DFT results

1. β-silicon nitride, substitutional Mn impurity at the Si site, q = -2, 5 unpaired spins: r²SCAN distance between Mn and its 2 nearest N neighbours 1.97 Å, Mn–N bond-stretching stiffness for each of the 2 N atoms closest to Mn 10.8 eV/Å², manganese–nitrogen separation for the 3rd to 4th closest neighbouring nitrogen atoms 1.98 Å, radial force constant per pair for the 3rd to 4th shortest Mn–N distances 9.9 eV/Å²
2. wurtzite aluminum nitride (space group P6$_3$mc, #186), substitutional Mn impurity at the Al site, q = +2, 2 unpaired spins: GGA-PBEsol distance between Mn and its 3 nearest N neighbours 1.80 Å, Mn–N bond-stretching stiffness for each of the 3 N atoms closest to Mn 13.0 eV/Å², interatomic distance r(Mn–N) to the 4th closest N atom 1.81 Å, Mn–N stretching force constant for the 4th nearest N atom 11.9 eV/Å²